Simulation summary

| crystal | space group | functional | result |
|---|---|---|---|
| InSiTe3 | C2/m | r²SCAN+rVV10 | max. phonon frequency 486 cm-1; phonon band center 145 cm-1; Debye temperature from the mean phonon frequency 278 K; largest phonon band gap 115 cm-1; phonon zero-point energy E_ZP 26.9 meV atom⁻¹; specific heat capacity at constant volume c_V (T = 298 K) 0.223 kJ/(kg K) |
| RbI3 | Pnma | r²SCAN+rVV10 | max. phonon frequency 165 cm-1; highest Γ-point LO phonon wavenumber 165 cm-1; phonon band center 67 cm-1; Debye temperature from the mean phonon frequency 129 K; largest phonon band gap 29 cm-1; phonon zero-point energy E_ZP 12.5 meV atom⁻¹ |
| AgGa5Se4S4 | P-42m | r2SCAN meta-GGA | max. phonon frequency 369 cm-1; highest Γ-point LO phonon wavenumber 369 cm-1; phonon band center 186 cm-1; Debye temperature from the mean phonon frequency 357 K; largest phonon band gap 25 cm-1; phonon zero-point energy E_ZP 34.6 meV atom⁻¹ |
| YCuF6 | R-3 | r2SCAN meta-GGA | max. phonon frequency 602 cm-1; highest Γ-point LO phonon wavenumber 597 cm-1; phonon band center 278 cm-1; Debye temperature from the mean phonon frequency 532 K; largest phonon band gap 78 cm-1; phonon zero-point energy E_ZP 51.6 meV atom⁻¹ |